Calculated properties

* a free-standing (100) film of 7 cation layers cut from rock salt (Fm-3m) MgO, 3×3 cell, bare, doped with 1 Zn for Mg per 79 Å² cell, dopants in the second cation layer: one-shot HSE06 on r2SCAN+rVV10 orbitals and geometries (remark: not checked against measurements) solution energy (taking up wurtzite ZnO and giving off rock-salt MgO) 0.190 eV per Zn